Simulation summary

- gaseous Ru(CO)4(py)⁺, doublet, cation of: tetracarbonyl(pyridine)ruthenium: ωB97X-D3(BJ) Ru Hirshfeld charge 0.31 e, minimum Hirshfeld charge on a single CO ligand 0.07 e, most positive Hirshfeld fragment charge of any coordinated CO 0.10 e, net Hirshfeld charge of the pyridine ligand 0.36 e, net Hirshfeld spin population at the Ru site 0.65, min. Hirshfeld spin on one CO ligand 0.06